Computed values

CCSD(T)//ωB97X-D3(BJ) gives the gas-phase dissociation TaHF2 → TaHF + F (remark: not checked against measurements; a ground state's spin is unsure) a BDE at 0 K of 6.94 eV. PBE0-D3(BJ)//ωB97X-D3(BJ) predicts that the gas-phase dissociation BCl(OMe) → B(OMe) + Cl (remark: not checked against measurements) has a BDE at 0 K of 3.41 eV. r²SCAN-D4//ωB97X-D3(BJ) predicts that the reaction MoFCl2(g) → MoFCl(g) + Cl(g) (remark: not checked against measurements) has a BDE at 0 K of 4.13 eV. PBE0-D3(BJ)//ωB97X-D3(BJ) gives the reaction MoCl(CO)2(g) → Mo(CO)2(g) + Cl(g) (remark: not checked against measurements; a ground state's spin is unsure) a BDE at 0 K of 4.31 eV. B2GP-PLYP-D3(BJ)//ωB97X-D3(BJ) gives the gas-phase dissociation TeOF3 → TeF3 + O (remark: not checked against measurements) a BDE at 0 K of 2.82 eV. r²SCAN-D4//ωB97X-D3(BJ) gives the reaction ZrF4(OH2)(g) → ZrF3(OH2)(g) + F(g) (remark: not checked against measurements) a BDE at 0 K of 6.71 eV. r²SCAN-D4//ωB97X-D3(BJ) gives the reaction SbOBr(g) → SbBr(g) + O(g) (remark: not checked against measurements) a BDE at 0 K of 4.47 eV. ωB97M-V//ωB97X-D3(BJ) gives the gas-phase dissociation InCl3(thf) → InCl2(thf) + Cl (thf: tetrahydrofuran) (remark: not checked against measurements) a BDE at 0 K of 4.01 eV. B2GP-PLYP-D3(BJ)//ωB97X-D3(BJ) gives the gas-phase dissociation Al(CH2tBu)Cl2 → Al(CH2tBu)Cl + Cl (remark: not checked against measurements) a BDE at 0 K of 5.02 eV. PBE0-D3(BJ)//ωB97X-D3(BJ) predicts that the reaction TeCl(NH2)(g) → TeCl(g) + NH2(g) (remark: not checked against measurements) has a BDE at 0 K of 2.32 eV. ωB97M-V//ωB97X-D3(BJ) gives the gas-phase dissociation SnCl3(NSi2H6) → SnCl3 + NSi2H6 (remark: not checked against measurements) a BDE at 0 K of 3.32 eV. ωB97M-V//ωB97X-D3(BJ) gives the gas-phase dissociation HfF(NMe2)3 → Hf(NMe2)3 + F (remark: not checked against measurements) a BDE at 0 K of 7.14 eV. PBE0-D3(BJ)//ωB97X-D3(BJ) predicts that the reaction Ru(CO)2(g) → Ru(CO)(g) + CO(g) (remark: not checked against measurements) has a BDE at 0 K of 1.85 eV. r²SCAN-D4//ωB97X-D3(BJ) gives the reaction CF3CH=CF2(g) → CF3CHCF(g) + F(g) (parent molecule: 1,1,3,3,3-pentafluoropropene) (remark: not checked against measurements) a BDE at 0 K of 5.37 eV. PBE0-D3(BJ)//ωB97X-D3(BJ) gives the gas-phase dissociation GaO(OH) → GaO + OH (remark: not checked against measurements) a BDE at 0 K of 3.60 eV. ωB97M-V//ωB97X-D3(BJ) gives the gas-phase dissociation IrCp(CO)(PMe3) → Ir(CO)(PMe3) + Cp (remark: not checked against measurements) a BDE at 0 K of 3.95 eV. B2GP-PLYP-D3(BJ)//ωB97X-D3(BJ) predicts that the gas-phase dissociation MoO2HCl → MoO2Cl + H (remark: not checked against measurements) has a BDE at 0 K of 2.98 eV. ωB97M-V//ωB97X-D3(BJ) gives the reaction NH2OH(g) → NH2(g) + OH(g) (parent molecule: hydroxylamine) (remark: not checked against measurements) a BDE at 0 K of 2.68 eV. CCSD(T)//ωB97X-D3(BJ) gives the gas-phase dissociation MoMeF3 → MoF3 + CH3 (remark: not checked against measurements) a BDE at 0 K of 2.24 eV. ωB97M-V//ωB97X-D3(BJ) predicts that the gas-phase dissociation PbCl3 → PbCl2 + Cl (remark: not checked against measurements) has a BDE at 0 K of 1.07 eV. CCSD(T)//ωB97X-D3(BJ) gives the gas-phase dissociation InMe(nPr) → In(nPr) + CH3 (remark: not checked against measurements) a BDE at 0 K of 1.10 eV. CCSD(T)//ωB97X-D3(BJ) predicts that the reaction NbO(OH)2(g) → Nb(OH)2(g) + O(g) (remark: not checked against measurements; some of this molecule's thresholds have a large triples correction) has a BDE at 0 K of 7.37 eV. B2GP-PLYP-D3(BJ)//ωB97X-D3(BJ) gives the reaction AlH(SH)(g) → AlH(g) + SH(g) (remark: not checked against measurements) a BDE at 0 K of 2.64 eV. B2GP-PLYP-D3(BJ)//ωB97X-D3(BJ) predicts that the gas-phase dissociation Ni(EtCp)(OH) → Ni(OH) + EtCp (remark: not checked against measurements; spin-contaminated; an electronic state is unsure) has a BDE at 0 K of 3.80 eV.